Simulation summary

FeCs2BrF6 (I4/mmm, No. 139), AFM stacking of FM (101) layers
functional: PBEsol
largest local spin magnetic moment μ_spin: 4.058 Bohr magnetons
energy relative to the ferromagnetically initialized state: -164.7 meV per Fe atom

Mo2Sr2NO5 (P4/mmm, No. 123)
functional: MACE-MPA-0 (machine-learned potential)
GH: 60.51 GPa
VRH-averaged elastic modulus E: 159.6 GPa
elastic constant C11: 214.9 GPa
elastic constant C12: 116.1 GPa
elastic constant C13: 95.97 GPa
elastic constant C33: 276.4 GPa

CuRhNi2Al2 (Amm2)
functional: r2SCAN
volume per atom: 12.2 Å^3/atom

Zn5SrSe6 (C2/m, No. 12)
functional: PBEsol
volume per atom: 20.6 Å^3/atom

C5Cl2BrI2N (P21/c, No. 14)
functional: PBEsol+D3(BJ)
remark: doubtful: it includes the strain energy of another functional's geometry
ΔHf: 0.03 eV per atom

V2Mo2C3 (R3m, No. 160)
functional: PBEsol+DMFT
maximum long-time d-shell magnetic moment in the paramagnetic phase: 0.208 Bohr magnetons
largest equal-time local magnetic moment of any d shell: 1.761 Bohr magnetons
mass enhancement factor: 1.181

SnMo2B (R3m, No. 160)
functional: r2SCAN
DOS near EF (about ±0.2 eV): 0.568 states/eV per atom
mean magnitude of the group velocity on the Fermi surface: 4.182 10⁵ m/s

CoRh3 (Pm-3m, No. 221)
functional: OFR2
volume per atom: 13.0 Å^3/atom

La4SbTe3 (Cmmm, No. 65), keeping the La4AsTe3 lattice
functional: HSE12s
calculated energy band gap: 0.00 eV

Pb4Cu2VZr (P4mm, No. 99)
functional: WC
net magnetic moment μ: 0.30 Bohr magnetons per atom

C14H8N2Se3 (Pca21, No. 29), at 8 GPa
functional: r2SCAN+D3(BJ)
remark: doubtful: the cell isn't fully relaxed
conduction-band effective mass: 1.74 m₀

Ti2SiWC4 (P3m1, No. 156)
functional: MACE-MPA-0 (machine-learned potential)
remark: without LO-TO splitting
highest-frequency Γ mode without LO–TO splitting: 662 cm-1

FeCuSr2O3S (P4/nmm, No. 129)
functional: PBEsol+DMFT
maximum long-time d-shell magnetic moment in the paramagnetic phase: 4.623 Bohr magnetons
largest equal-time local magnetic moment of any d shell: 4.657 Bohr magnetons

CdPb3Se4 (I4/mmm, No. 139), at 8 GPa
functional: PET-OMAD-S (machine-learned potential)
volume per atom: 24.0 Å^3/atom

Al5CoTi2 (P4/mmm, No. 123), at 4.5 GPa
functional: PBEsol
lattice constant a: 5.449 angstrom
lattice parameter c: 3.784 angstrom
density ρ: 4.279 g cm⁻³
mean nearest-neighbour (NN) spacing: 2.641 angstrom
shortest Al–neighbor distance in the first coordination shell: 2.592 angstrom
distance from Al to its farthest first-shell neighbor: 2.857 angstrom

wurtzite HgTe (P63mc)
functional: PET-OMAD-S (machine-learned potential)
ΔHf: -0.13 eV per atom
observed: HgTe (cubic, F-43m): formation enthalpy = -32.2 kJ/mol (298 K)